Calculated properties

short-circuited Mo(110)/Pca2_1-Hf0.5Zr0.5O2(001)/Mo(110) heterostructure, 8 cation planes thick, ordered alloy, bcc Mo strained to fit the film, single domain, polarization counted from cubic fluorite, with Ge in place of all the outermost cations at its top interface by LDA on r²SCAN+rVV10 geometries (remark: not checked against measurements; an interface reacted) → ΔΦ_Bn (mean of top and bottom interfaces, up minus down polarization) -0.72 eV, energy per unit area for upward polarization relative to downward -0.30 J/m²
RuCp2 adsorbed on bare tetragonal W2N(001), of the β-Mo2N type, non-dissociative adsorption, θ = 0.68 nm⁻² by r²SCAN+rVV10 (remark: partly dissociated, with a bond stretched by over 18%; the surface is metastable, as it has a lower form) → deformation energy of the surface 1.11 eV, adsorbate deformation energy 10.10 eV, adsorbate-surface interaction energy E_int at the adsorbed geometry -15.33 eV, E_ads,nl (nonlocal dispersion part of the adsorption energy) -1.23 eV
amorphous multicomponent oxide with In, Ga and Zn cations in a mole ratio of 1:2:1, O atom (bonded to 1 In and 2 Ga at 1.85 to 2.11 Å), sample 8, generated by quenching, no defect introduced by r²SCAN (remark: such values missed their lab check; a learned potential made the glass) → ¹⁷O quadrupole coupling constant (C_Q) 4.95 MHz, asymmetry η_Q of the quadrupole coupling tensor 0.34
4H-carborundum, substitutional magnesium impurity at the silicon site adjacent to carbon on the silicon site (Mg_Si–C_Si), 4H polytype, charge +1, spin 3/2, on the hexagonal site of Si and the quasi-cubic site of Si, about Cs symmetry, nucleus: C with 3 C at 1.42 to 1.55 Å, part of the defect, 2.71 Å from the atom with the most spin by HSE → principal ¹³C hyperfine coupling constant of smallest magnitude -0.02 MHz, intermediate-magnitude principal value of the ¹³C hyperfine tensor 2.73 MHz, largest-magnitude principal value of the ¹³C hyperfine tensor 3.20 MHz, part of the ¹³C hyperfine constant a_iso due to core-electron spin polarization 1.63 MHz
Rh(100) slab with a C2H4 adsorbate layer, slab cell with a surface area of 1.16 nm² by optB88-vdW//rev-vdW-DF2 (remark: at best metastable in rev-vdW-DF2; a forced packing, past saturation) → mean adsorption energy per adsorbate at 7.7 per nm² (negative values mean binding) -0.38 eV
clean α-Al2O3(0001) surface, ordered monolayer of the thiol C7H8S (R-SH → RS* + H*, R = benzyl, H* on a surface anion), 2.56 molecules per square nanometre, with 1 in the computational cell by rev-vdW-DF2 (remark: this kind of calculation missed its lab check; such changes were mostly too negative) → work function change upon coating (vacuum level shift, no band bending) -0.94 eV
InAl3As4 (space group P-43m), Ta on In's site, an ordered alloy by r²SCAN with HSE06 band edges → 0–0 transition energy for electron capture starting from charge state +1 1.16 eV, d_FC (electron capture, initial charge state +1) 0.12 eV, spectral width of the emission at T = 300 K (e⁻ capture, initial q = +1) 0.18 eV
hydroxylated bixbyite Y2O3(111) with 3.1 bridging OH/nm², reaction O-Y(MeCp)2* + H2O → O-Y(MeCp)(OH)* + MeCpH (co-reactant's ligand exchange; following O-H* + Y(MeCp)3 → O-Y(MeCp)2* + MeCpH; the grafted Y is bonded to one O and one OH of the surface), in-plane supercell area 1.94 nm² by transition-state theory on ωB97M-V//r²SCAN+rVV10 (remark: r2SCAN+rVV10 missed its lab check on barriers; the barrier may be largely the molecule's release from another site; the products lie above the transition state) → log10 k (s⁻¹) for barrier crossing from the adsorbed state, 400 °C 4.9
clean (0001) surface of ruthenium, band of the antisymmetric stretch of H bonded to Ru and Si (mixed with the symmetric stretch of H bonded to Ru and Si; 2 modes per cell) at the reacting site before the step SiH2Cl* → SiH2* + Cl* (earlier: SiH2Cl2 dissociates at its bond to Cl), 1.0 nm² per periodic cell by r²SCAN+rVV10 (remark: two H had left the Si atom beforehand, which the equation doesn't show) → proportion of the band due to the named motion 63 %
a-In-Zn-O (cation ratio In:Zn = 2:1), Zn atom (bonded to 4 O; 2.73 Å from the defect) at interstitial H (charge -1; as H on metal; nearest metals Zn at 1.6 Å, Zn at 2.2 Å, Zn at 2.7 Å, In at 2.8 Å and Zn at 3.0 Å) by r²SCAN (remark: such values missed their lab check; a learned potential made the glass; usually not the lowest form at this charge; includes a lasting rearrangement of the glass) → QCC C_Q for Zn-67 21.7 MHz, asymmetry η_Q of the quadrupole coupling tensor 0.48
the reaction HfH(NH)Cl* → Hf(NH)Cl* + H* on Hf/N-terminated HfN(100) by optB88-vdW//rev-vdW-DF2 (remark: this method puts whole depositions too far uphill) → energy of reaction with all species adsorbed separately 0.41 eV
amorphous multicomponent oxide with In, Ga and Zn cations in a mole ratio of 2:3:1, Ga atom (with a share of the trapped electrons; neighbours O at 1.90, 1.94 and 1.96 Å; nearest metal In at 2.65 Å; 4.07 Å from the defect) at interstitial H (charge -1; as a hydroxyl; nearest metals Ga at 2.3 Å, Ga at 2.4 Å, In at 2.7 Å, In at 2.8 Å and In at 3.0 Å) by r²SCAN (remark: a learned potential made the glass; metals trap two of the electrons, and in HSE06 such forms are almost never as stable as charge +1; includes a lasting rearrangement of the glass) → defect-induced increase in the s-electron population of the atom's sphere 0.10
zinc-blende ZnTe, substitutional fluorine impurity at the tellurium site (F_Te), q = +1, with off-site relaxation of the fluorine atom by r²SCAN → F–Zn distance for the 2 nearest Zn atoms among the neighbors of F and of its initial site 2.01 Å, k_stretch(F–Zn) for the 2 nearest Zn neighbouring F or its starting site 3.3 eV/Å², fluorine–zinc separation for the 3rd to 4th closest Zn atoms in the combined coordination environment of F and its starting site 3.84 Å, radial force constant for the 3rd to 4th shortest F–Zn contacts (counting Zn atoms neighbouring F or its unrelaxed site) -0.2 eV/Å²
O vacancy in the interfacial region between Al2O3 and the Ga-terminated GaAs(001) substrate, 1.3 Å into the amorphous Al2O3 from interface 2, the lower cation-terminated (001) face of GaAs against Al2O3, at a site bonded to 2 Al + 1 Ga by HSE (remark: one site in one model; this method missed its lab check) → Fermi contact coupling of 69Ga at the atom carrying the most spin, charge state +1 2697.3 MHz
hexagonal TaSi2 (tantalum disilicide) (space group P6222, no. 180), carbon diffusing interstitially, C surrounded by 2 Si and 2 Ta at the rate-determining saddle point for three-dimensional diffusion by r²SCAN (remark: rough, from a coarse k-mesh) → relaxation volume 12.3 Å³
gas-phase ligand exchange Ru(acac)2(CO)2 + SiH(CH3)3 → RuH(acac)(CO)2 + Si(CH3)3(OC(CH3)(CHC(CH3)(O))), acac: acetylacetonate by transition-state theory with Eckart tunneling on r²SCAN-D4//ωB97X-D3(BJ) (remark: not checked against measurements; part of the path wasn't followed, so the barrier may be higher) → log₁₀ of the rate coefficient in cm³ molecule⁻¹ s⁻¹ at 100 °C in the high-pressure limit -26.3, log₁₀ of the rate coefficient in cm³ molecule⁻¹ s⁻¹ at 200 °C in the high-pressure limit -24.0, log₁₀ of the rate coefficient in cm³ molecule⁻¹ s⁻¹ at 300 °C in the high-pressure limit -22.5, log₁₀ of the rate coefficient in cm³ molecule⁻¹ s⁻¹ at 400 °C in the high-pressure limit -21.5